At the transition-state theory with Eckart tunneling on ωB97M-V//ωB97X-D3(BJ) (ωB97X-V for some structures) level, the gas-phase silylation MoOF4 + SiH2Cl2 → MoO(SiHCl2)F3 + HF (remark: not checked against measurements) shows a base-10 logarithm of the high-pressure-limit probability of reaction per collision at 100 °C of -32.3, a base-10 logarithm of the high-pressure-limit probability of reaction per collision at 200 °C of -26.6, a base-10 logarithm of the high-pressure-limit probability of reaction per collision at 300 °C of -22.8 and a base-10 logarithm of the high-pressure-limit probability of reaction per collision at 400 °C of -20.1.
At the transition-state theory with Eckart tunneling on ωB97M-V//ωB97X-D3(BJ) level, the gas-phase formation of SiH₂(CH₃)₂ and CH₄ from SiH(CH₃)₃ and H₂ by protonolysis (remark: this method missed its lab check on rates) shows a base-10 logarithm of the high-pressure-limit probability of reaction per collision at 100 °C of -43.8, a base-10 logarithm of the high-pressure-limit probability of reaction per collision at 200 °C of -35.5, a base-10 logarithm of the high-pressure-limit probability of reaction per collision at 300 °C of -30.0 and a base-10 logarithm of the high-pressure-limit probability of reaction per collision at 400 °C of -26.1.